GaAlNP (space group P3m1, trigonal), (11-20) face, 3.5 Å film | HSE03 | E_vac − E_CBM 2.85 eV
ordered GaSe0.75S0.25 (space group P3m1, trigonal), under +2% of biaxial strain in the (0001) plane | RPBE+D3 | calculated largest gap near EF 0.599 eV | calculated energy of the lowest unoccupied state relative to the highest occupied state 0.599 eV
SrCaNbTiO6 (space group Pmmm) | SevenNet-l3i5 (machine-learned potential) | highest zone-center phonon frequency of the computed cell 712.8 1/cm
ordered Sc0.25In0.5Ga0.25N (space group R-3m, rhombohedral) | DFT (PBEsol) | lattice parameter a 3.195 Å | unit cell dimension c 31.02 Å | theoretical density 7.274 g/cm3 | nearest-neighbor distance averaged over all atoms 2.226 Å | shortest interatomic distance d_min 2.180 Å
α-manganous sulfide, (001) face, 15.3 Å film | SevenNet-l3i5 (machine-learned potential) (remark: not the ground state) | specific surface energy 0.22 J/m2
Ru4Co2CuNiAl4 (space group C2/m, monoclinic) | DFT (LDA) | total magnetic moment per atom 0.15 μ_B/atom
ordered Mg0.5Zn0.5O (space group Pmc21, orthorhombic), silver incorporated on the magnesium sublattice, 1 in 8 | SevenNet-l3i5+D3(BJ) (machine-learned potential) | substitutional energy 6.30 eV
bcc columbium, substitutional zirconium, 1 in 32 | DFT (PBE) | lattice parameter a 3.316 Å | average bond length at the dopant site (8 nearest neighbors) 2.928 Å | relative change in volume per atom 0.719 %
CsKTeCl6 (space group F-43m), neutral Cl vacancy, 36-atom cell | DFT (PBE) (remark: doubtful) | total magnetic moment per cell 1 μB
ordered In0.25Ga0.75P0.25As0.75 (space group Pm, monoclinic) | DFT (r2SCAN) | V/N 23.4 Å³/atom
ordered SnS0.5Se0.5 (space group R-3m, rhombohedral), (11-20) face, 8.3 Å film | DFT (r2SCAN) | E_vac − E_CBM 3.74 eV
CoNiSi4 (space group R-3m, rhombohedral), neutral cobalt interstitial, 24-atom cell, from the pure elements | SevenNet-0 (machine-learned potential) | formation energy 0.18 eV
SrAlGe (space group P-6m2) | DFT (PBE) | V/N 25.8 Å³/atom
ordered In0.5Ga0.5S0.5Se0.5 (space group R3m, rhombohedral), nanosheet, 1 layer | PBE+D3(BJ) | nearest-neighbor distance averaged over all atoms 2.508 Å | thickness t measured between outermost atomic centres 5.023 Å | lattice parameter a 3.817 Å
TaNbV2O10 (space group Pm), N substituting for O (site 10 of 10), 5% N | WC | total magnetic moment per cell 1 μB | largest atomic spin magnetic moment 0.601 μB
HfZrSSe3 (space group P3m1), neutral S vacancy, under +0.75% of biaxial strain in the (0001) plane, 24-atom cell | DFT (PBE) (remark: doubtful: the moment doesn't fit the electron count, so bands are partly filled on this k-mesh) | total magnetic moment per cell 1.021 μB | largest atomic spin magnetic moment 0.322 μB
Co8Si3Ge (space group Pm), neutral N interstitial, 24-atom cell | DFT (PBE) | N(E) within ~0.4 eV of EF 0.881 states/eV per atom | spin polarisation of the electronic states near the Fermi level -16.65 % | total magnetic moment per cell 7.079 μB | largest atomic spin magnetic moment 0.662 μB
Sb2SeTe2 (space group R3m, rhombohedral), nanosheet, 3 layers | r²SCAN+D3(BJ) (remark: doubtful) | E_vac − E_CBM 5.38 eV
BiSb3Te4Se2, neutral antimony-site vacancy (next to 3 Se and 3 Te) in a sheet, 20-atom cell | HSEsol (remark: doubtful) | total magnetic moment per cell 0.498 μB | largest atomic spin magnetic moment 0.049 μB
Fe2RhCo (space group P4/mmm, tetragonal), (110) face, 8.2 Å film | DFT (PBE) (remark: doubtful: it includes the strain energy of another functional's geometry) | specific surface energy 2.07 J/m2
ordered Sc0.6In0.4N (space group Immm, orthorhombic), (010) face, 6.8 Å film | rev-vdW-DF2 | ionization potential (IP) 4.26 eV
Si2CGe (space group P3m1, trigonal), (11-20) face, 5.2 Å film | DFT (PBEsol) | specific surface energy 0.75 J/m2
GaTe (gallium monotelluride), bismuth incorporated on the tellurium sublattice in a sheet, 1 in 18 | DFT (PBEsol) | vacuum work function 5.10 eV
NaLiAsPN4 (space group I-4, tetragonal), (100) face, 12.4 Å film | HSE06@PBE | ionization potential (IP) 5.32 eV